Al2O3: the α-Al2O3(0001) surface with 1 C, 1 F, 1 O and 1 H added, structure b06a5a by PBEsol => energy from the start -0.23 eV
Li- and S-doped ZnTe (N_Li = 10^16.3 cm⁻³, N_S = 10^20.7 cm⁻³, T_growth = 770 °C, anion share = 0.96) by HSE (33% exact exchange) defect energies in mass action => log10 of the holes per cm³ 17.35, log10 of the compensating charge per cm³ 12.41, supersaturation -0.117 eV